Calculated properties

According to DFT (r2SCAN), the Σ17 (334)[1-10] symmetric tilt grain boundary in CsCl-type IrAl has a d_min(Al-Al) of 2.64 angstrom, a minimum Al-Ir distance of 2.41 angstrom and a d_min(Ir-Ir) of 2.75 angstrom. At the transition-state theory with Eckart tunneling on CCSD(T)//ωB97X-D3(BJ) level, the gas-phase silylation SiH3N(CH3)2 + SiH2Cl2 → CH3N(CH3)SiH2SiHCl2 + H2 (remark: not checked against measurements) shows a common logarithm of the high-pressure limiting rate coefficient in cm³ molecule⁻¹ s⁻¹ at 100 °C of -47.7, a common logarithm of the high-pressure limiting rate coefficient in cm³ molecule⁻¹ s⁻¹ at 200 °C of -40.9, a common logarithm of the high-pressure limiting rate coefficient in cm³ molecule⁻¹ s⁻¹ at 300 °C of -36.4 and a common logarithm of the high-pressure limiting rate coefficient in cm³ molecule⁻¹ s⁻¹ at 400 °C of -33.2. According to optB88-vdW//r2SCAN+rVV10, the reaction [CH3O3S]* + MoCl5 → Cl* + [CH3O3S]MoCl4* at a full inhibitor layer of methanesulfonic acid (bound by MeSO3H → CH3SO3* + ½ H2; 6.1 per nm²) on bare (110) face of tungsten (in-plane cell area 1.48 nm²) (remark: not checked against measurements; from a constrained structure, not a true saddle) has a transition-state energy referenced to the reactants at infinite separation of 2.74 eV. According to ωB97M-V//ωB97X-D3(BJ), gaseous ReO2F2⁺ (cation of: difluorodioxorhenium) has a ground-state spin multiplicity (2S + 1) of 1. At the transition-state theory on r2SCAN+rVV10 level, the reaction Si-O + H2O → Si-OH + H-O of one molecule with one Si-O bond in Zn2SiO4 with an amorphous structure (at a 1.66 Å scissile bond chosen as representative, where the attacked silicon has 4 O ligands and the leaving oxygen binds 2 Si and 1 Zn at 120° and 121° to the bond) (remark: not checked against measurements; a learned potential made the glass; other bonds change too; the search is unsure in glasses with a metal; the highest of 2 saddles; rough, as the saddle's unstable mode wasn't resolved; includes a lasting rearrangement of the glass; no tunnelling or back reaction) shows a common logarithm of the rate per bond in s⁻¹ at sorption equilibrium with 1 bar of gas at 400 °C of -7.1 and a common logarithm of the rate per bond in s⁻¹ at sorption equilibrium with 1 bar of gas at 900 °C of -2.2. According to transition-state theory on r2SCAN+rVV10, one HF molecule in Si40O40N18C10H14 model of amorphous SiOCN with 11 at.% hydrogen (at one supercell's bottleneck, with a closest H–N contact of 2.16 Å and its centre 2.16 Å from the nearest atom of the empty host) (remark: not checked against measurements; the glass is a bond-switching model; for the intact gas, which may also react with the glass; the gas only turns or shifts at the saddle; uncertain by an order of magnitude or more; a real film may be far more permeable) has a log₁₀[P/(mol m⁻¹ s⁻¹ Pa⁻¹)] (that cell, dilute gas, 200 °C) of -14.2 and a log₁₀[P/(mol m⁻¹ s⁻¹ Pa⁻¹)] (that cell, dilute gas, 400 °C) of -14.1. At the binary-encounter-Bethe (BEB) theory on Hartree-Fock orbitals with an ωB97M-V threshold level, gaseous RuO3F2 (name: difluorotrioxoruthenium) (remark: not checked against measurements; its ionization threshold is unsure; Hartree-Fock's electronic state may differ from DFT's; spin-contaminated) shows a k_ion (Maxwellian electrons, kBT = 2 eV) of 1.4e-17 m³/s, a k_ion (Maxwellian electrons, kBT = 3 eV) of 2.7e-16 m³/s, a k_ion (Maxwellian electrons, kBT = 5 eV) of 3.5e-15 m³/s and a k_ion (Maxwellian electrons, kBT = 10 eV) of 3.1e-14 m³/s. According to r2SCAN on HSE06 geometries, a Si monovacancy in 3C-silicon carbide [F-43m] (3C polytype, charge +1, spin 1/2, about C2v symmetry, nucleus: C with 3 Si at 1.84 to 1.85 Å, with the most spin, mean of 2 alike) (remark: a lower, rearranged state exists; the state is in doubt; may be spin-contaminated; in a test radical the isotropic part was over 25% off the all-electron value) has a ¹³C Fermi contact term a of 149 MHz and a b(¹³C) (where A∥ = a + 2b) of 57.8 MHz.